Within DFT-r2SCAN, Pb4SSe3 (space group Pmmm) is found to have a unit-cell parameter a of 4.327 Å, a cell length b of 6.146 Å, a lattice parameter c of 8.659 Å, a volumetric mass density of 7.915 g cm⁻³ and a mean nearest-neighbor separation of 3.044 Å. VRu2Zn (space group P4/mmm) was studied in DFT (LDA), where its density of states within about 0.2 eV of the Fermi energy equals 0.665 states/eV per atom and its Fermi velocity averaged over the Fermi surface equals 3.596 10⁵ m/s. Al<sub>3</sub>P<sub>2</sub>As (space group P6<sub>3</sub>mc, No. 186) was studied in RS-DDH, where its computed min. direct gap equals 2.859 eV. Pb<sub>2</sub>BeSSe<sub>2</sub> (space group Imm2, No. 44) was studied in DFT-PBEsol, where its volumetric mass density equals 7.525 g cm⁻³, its mean nearest-neighbor separation equals 2.624 Å, its unit-cell parameter a equals 3.738 Å, its cell length b equals 5.803 Å, its lattice parameter c equals 12.48 Å and its ⟨d<sub>NN</sub>⟩ (Be site, 6-fold coordination) equals 2.576 Å.